Formula, Space group, Theory, Distance to the next valence band [eV]
K2OsO2(OH)4, I4/mmm, r2SCAN, 1.85
SrAgTeBr, R-3m, r2SCAN+rVV10, 0.00
TlSeO3, P2_1/c, r2SCAN, 0.36
C10H6Te2, P-1, r2SCAN+rVV10, 0.02
Rb3SmEr2S6, C2/m, r2SCAN+rVV10, 0.00
BiGa2S4, P4/nnc, r2SCAN, 0.00
LiTlSeO4, P6_3, r2SCAN, 0.02
BaAgBiS3, P2_1/m, r2SCAN+rVV10, 0.19
AgInSiSe4, I-4, r2SCAN+rVV10, 0.20
C8H8O2S2, P-1, r2SCAN+rVV10, 0.28
Cs2NaInI4, P2/m, r2SCAN+rVV10, 1.21
Dy4Zr3O12, P-1, r2SCAN, 0.00
CdS, P63mc, r2SCAN+rVV10, 0.00
Na2TlAlF6, R3, r2SCAN, 1.24
RbYGeS3, P2_1/m, r2SCAN+rVV10, 0.69
Rb2BaHg2Se4, C2/m, r2SCAN+rVV10, 0.00
monoclinic Li2ZrO3, C2/c, r2SCAN, 0.07
NaGaH3, P2_1/c, r2SCAN, 0.27
Ga6(BO3)5F3, P6_3/m, r2SCAN, 0.00
C18H22N2O10, P-1, r2SCAN+rVV10, 0.15
KPrO2, R-3m, r2SCAN, 0.00
orthorhombic dicalcium germanide, -, r2SCAN, 0.30
Mg2InPaO6, R3, r2SCAN, 0.34
K2ZrWN4, I-4, r2SCAN, 0.00